Calculated properties

We ran rVV10 on ZrHfS₂Te₂ (P-3m1) ((0001) plane strained biaxially by +0.5%) (remark: without LO-TO splitting) and found that its top zone-centre optical mode is 292 1/cm.